Sr₂AlGeP (space group P2₁/m), point defect Sb(Ge), site fraction 1/8 by r2SCAN meta-GGA -> lattice constant a 7.543 Å, lattice constant b 4.277 Å, lattice constant c 9.431 Å, mean distance from the doped site to its 2 nearest neighbours 2.727 Å, change in volume per atom 0.832 %
Mg₆AlO₈ (space group Fm-3m) by r2SCAN meta-GGA -> lattice constant a 8.352 Å
GaAl₅P₅As (space group P3m1) by r2SCAN meta-GGA -> lattice constant a 3.895 Å, lattice constant c 19.08 Å
BaCo₂S₃ (space group Cmcm), point defect I(S) (4-fold site), site fraction 1/12 by r2SCAN meta-GGA -> lattice constant a 8.524 Å, lattice constant b 11.10 Å, lattice constant c 5.500 Å, mean distance from the doped site to its 4 nearest neighbours 2.694 Å, change in volume per atom 3.003 %
Ta₄ZnC₂P (space group P-6m2), point defect B(C), site fraction 1/8 by r2SCAN meta-GGA -> lattice constant a 3.221 Å, lattice constant c 12.45 Å, mean distance from the doped site to its 6 nearest neighbours 2.224 Å, change in volume per atom 0.516 %
Mg₂HfZrN₄ (space group P2/m), point defect Ga(Mg) (site 1 of 2), site fraction 1/8 by r2SCAN meta-GGA -> lattice constant a 5.429 Å, lattice constant b 3.185 Å, lattice constant c 5.518 Å, mean distance from the doped site to its 6 nearest neighbours 2.211 Å, change in volume per atom -0.989 %
AgZnInS₃ (space group P1) by r2SCAN meta-GGA -> lattice constant a 3.958 Å, lattice constant b 5.750 Å, lattice constant c 6.945 Å, density 4.670 g/cm³, mean distance to the nearest neighbour 2.381 Å, mean distance from In to its 4 nearest neighbours 2.479 Å
ilmenite-type MgGeO₃, point defect Er(Mg), site fraction 1/8 by GGA-PBEsol -> lattice constant a 5.022 Å, lattice constant c 13.94 Å, mean distance from the doped site to its 6 nearest neighbours 2.258 Å, change in volume per atom 3.674 %
CaPd₂GeSi (space group I4mm) by r2SCAN meta-GGA -> lattice constant a 4.235 Å, lattice constant c 10.04 Å
Ca2MgPd3As4 (space group P-4m2), Pt substituting for Pd (4-fold site), 1 in 12 by r2SCAN meta-GGA -> lattice constant a 4.243 Å, lattice constant c 10.88 Å, mean distance from the doped site to its 4 nearest neighbours 2.640 Å, change in volume per atom -0.205 %
Fe₇Co₅Ni₂ (space group P4/mmm), point defect Al(Co) (site 2 of 3), 10% Al doping by r2SCAN meta-GGA -> lattice constant a 2.793 Å, lattice constant c 20.74 Å, mean distance from the doped site to its 8 nearest neighbours 2.517 Å, change in volume per atom 0.841 %
BaPtGaSn₂ (space group I4mm), point defect Y(Ba), site fraction 1/5 by GGA-PBEsol -> lattice constant a 4.709 Å, lattice constant c 10.84 Å, mean distance from the doped site to its 17 nearest neighbours 3.561 Å, change in volume per atom -2.152 %